First-principles data

At the DFT-r2SCAN level, polar orthorhombic (Pca21) ZrO2 with Y on 6.25% of the cation sites and compensating vacancies on 1.56% of the O sites ((001) thin film, in-plane biaxial strain -1%, one Zr30Y2O63 quasirandom supercell, homogeneous ferroelectric switching with the path passing through the tetragonal polymorph) (remark: not checked against measurements) shows a polarization reversal barrier of 31.7 meV per formula unit, a relative energy of the reversed state (initial state = 0, dopants not redistributed) of 15.2 meV per formula unit and a Psp (half the switching charge along c) of 49.3 μC cm⁻².